Within rev-vdW-DF2, SiF$_2$ on O-precovered Ru(0001) (quarter monolayer, hcp hollows, 2×2 periodicity) (coverage 0.99 per nm², intact) (remark: a bond of the surface opens) is found to have a closest bonding distance of adsorbate Si to surface Ru of 2.40 Å.